First-principles data

Calculations on AuCr4Se8 (F-43m) with r2SCAN yield an average Bader volume per Au atom of 25.0 Å3, an average Bader volume per Cr atom of 10.6 Å3 and an average Bader volume per Se atom of 27.0 Å3. With r2SCAN, we obtain for LaSc₂Ga₃ (P4/mmm, #123) an average Bader volume per La atom of 23.7 Å3, an average Bader volume per Sc atom of 12.4 Å3 and an average Bader volume per Ga atom of 26.0 Å3. With r2SCAN, we obtain for ZrZnGaAl (Pmmm, #47) an average Bader volume per Zr atom of 15.3 Å3, an average Bader volume per Zn atom of 16.7 Å3, an average Bader volume per Ga atom of 19.2 Å3 and an average Bader volume per Al atom of 15.0 Å3. With r2SCAN, we obtain for Ta₂Si₂O₈(SO₄) (Cc, #9) an average Bader volume per Ta atom of 9.1 Å3, an average Bader volume per Si atom of 2.8 Å3, an average Bader volume per S atom of 3.4 Å3 and an average Bader volume per O atom of 16.8 Å3. Calculations on VMoAs2 (Pmc21) with r2SCAN yield an average Bader volume per V atom of 10.5 Å3, an average Bader volume per Mo atom of 14.9 Å3 and an average Bader volume per As atom of 19.2 Å3. Calculations on La2Ga3Si (Fmmm) with r2SCAN yield an average Bader volume per La atom of 23.9 Å3, an average Bader volume per Ga atom of 22.3 Å3 and an average Bader volume per Si atom of 24.2 Å3. Calculations on Th₂AlH₄ (I4/mcm, #140) with r2SCAN yield an average Bader volume per Th atom of 22.0 Å3, an average Bader volume per Al atom of 24.7 Å3 and an average Bader volume per H atom of 6.6 Å3. With r2SCAN, we obtain for Y₅Co₄ (C2/m, #12) an average Bader volume per Y atom of 18.4 Å3 and an average Bader volume per Co atom of 26.3 Å3. With r2SCAN+rVV10, we obtain for Bi₂In₂Te₅ (P-3m1, #164) an average Bader volume per Bi atom of 28.3 Å3, an average Bader volume per In atom of 22.9 Å3 and an average Bader volume per Te atom of 38.0 Å3. Calculations on K₃Li(SeO₃)₂ (P-3m1, #164) with r2SCAN yield an average Bader volume per K atom of 18.9 Å3, an average Bader volume per Li atom of 3.8 Å3, an average Bader volume per Se atom of 19.1 Å3 and an average Bader volume per O atom of 16.7 Å3. With r2SCAN, we obtain for TaMo (P4/nmm, #129) an average Bader volume per Ta atom of 16.0 Å3 and an average Bader volume per Mo atom of 17.3 Å3. With r2SCAN, we obtain for Na₂CrHf₂S₆ (C2/m, #12) an average Bader volume per Na atom of 9.3 Å3, an average Bader volume per Cr atom of 11.3 Å3, an average Bader volume per Hf atom of 12.1 Å3 and an average Bader volume per S atom of 29.9 Å3. With r2SCAN+rVV10, we obtain for C₆H₁₂N₂O₄Pd (P-1, #2) an average Bader volume per N atom of 11.1 Å3, an average Bader volume per H atom of 5.0 Å3, an average Bader volume per Pd atom of 17.7 Å3, an average Bader volume per C atom of 7.0 Å3 and an average Bader volume per O atom of 15.6 Å3. Calculations on Zn₂(TeO₃)F₂ (Pnma, #62) with r2SCAN yield an average Bader volume per Zn atom of 8.9 Å3, an average Bader volume per Te atom of 17.1 Å3, an average Bader volume per O atom of 13.3 Å3 and an average Bader volume per F atom of 12.3 Å3. With r2SCAN, we obtain for Sr₃Hf₂O₇ (Ccce, #68) an average Bader volume per Sr atom of 17.1 Å3, an average Bader volume per Hf atom of 9.7 Å3 and an average Bader volume per O atom of 14.9 Å3. Calculations on Y6In3Al (P21/m) with r2SCAN yield an average Bader volume per Y atom of 20.1 Å3, an average Bader volume per In atom of 38.0 Å3 and an average Bader volume per Al atom of 37.0 Å3. Calculations on La2FeCo (R3m) with r2SCAN+rVV10 yield an average Bader volume per La atom of 32.9 Å3, an average Bader volume per Fe atom of 18.4 Å3 and an average Bader volume per Co atom of 19.5 Å3. With r2SCAN, we obtain for CeMg₅Ru₂ (P4₂/ncm, #138) an average Bader volume per Ce atom of 22.8 Å3, an average Bader volume per Mg atom of 9.3 Å3 and an average Bader volume per Ru atom of 48.6 Å3. With r2SCAN+rVV10, we obtain for C₁₃H₁₄N₆O₃ (P-1, #2) an average Bader volume per C atom of 9.3 Å3, an average Bader volume per H atom of 6.8 Å3, an average Bader volume per O atom of 16.0 Å3 and an average Bader volume per N atom of 13.8 Å3. With r2SCAN, we obtain for La₂Rh₂Sn (P4/mbm, #127) an average Bader volume per La atom of 21.2 Å3, an average Bader volume per Rh atom of 23.1 Å3 and an average Bader volume per Sn atom of 27.7 Å3. With r2SCAN, we obtain for K₂Ag₃F₈ (P4/mmm, #123) an average Bader volume per K atom of 19.7 Å3, an average Bader volume per Ag atom of 15.0 Å3 and an average Bader volume per F atom of 15.0 Å3. With r2SCAN+rVV10, we obtain for Rb₆Au₂OBr₂ (C2/m, #12) an average Bader volume per Rb atom of 29.3 Å3, an average Bader volume per Au atom of 52.2 Å3, an average Bader volume per O atom of 22.5 Å3 and an average Bader volume per Br atom of 46.0 Å3. With r2SCAN, we obtain for Nb5Ga13 (Cmmm) an average Bader volume per Nb atom of 15.7 Å3 and an average Bader volume per Ga atom of 15.9 Å3. Calculations on Mg₈RhGa₂ (C2/m, #12) with r2SCAN yield an average Bader volume per Mg atom of 7.8 Å3, an average Bader volume per Rh atom of 57.5 Å3 and an average Bader volume per Ga atom of 46.8 Å3.